## elementary step AlH(CH₃)* → AlH* + CH₃* on RhAl(110) with mixed Al/Rh termination
harmonic transition-state theory on rev-vdW-DF2 results
remark: this method missed its lab check on barriers; a bond is so stretched that an adsorbate may be little more than its pieces; the barrier may be far too high, as the path may not begin at the reactant's lowest pose
200 °C forward rate constant, log10(k/s⁻¹): -2.0
300 °C forward rate constant, log10(k/s⁻¹): 0.4
400 °C forward rate constant, log10(k/s⁻¹): 2.2

## cleavage of iodine from surface-bound SiCl₂I₂, with SiCl₂I and I both staying adsorbed, on NiSi₂(111) terminated by silicon
harmonic transition-state theory on RPBE//rev-vdW-DF2 results
remark: the reactant is unbound in this method, so this means little
200 °C forward rate constant, log10(k/s⁻¹): 6.3
300 °C forward rate constant, log10(k/s⁻¹): 7.4
400 °C forward rate constant, log10(k/s⁻¹): 8.2

## reaction Ru(tmm)(CO)2* → Ru(tmm)(CO)* + CO* on Ru(0001), tmm: trimethylenemethane
harmonic transition-state theory on optB88-vdW//rev-vdW-DF2 results
remark: the same calculation in rev-vdW-DF2 missed its lab check on barriers; the barrier may be too low, as DFT didn't follow the whole path
200 °C forward rate constant, log10(k/s⁻¹): 9.0
300 °C forward rate constant, log10(k/s⁻¹): 9.7
400 °C forward rate constant, log10(k/s⁻¹): 10.3
log10 of the site-normalized backward rate constant in s⁻¹ at unit coverages, 300 °C: 6.2

## CH₃NH₂* dissociation to CH₃NH* + H* at the (111) surface of iridium
harmonic transition-state theory on r²SCAN+rVV10//rev-vdW-DF2 results
remark: the same calculation in rev-vdW-DF2 missed its lab check on barriers
200 °C forward rate constant, log10(k/s⁻¹): 1.5
300 °C forward rate constant, log10(k/s⁻¹): 3.5
400 °C forward rate constant, log10(k/s⁻¹): 4.9
log10 of the site-normalized backward rate constant in s⁻¹ at unit coverages, 300 °C: 4.7
log₁₀ of the surface reaction probability per collision from the gas phase at 300 °C: 0.0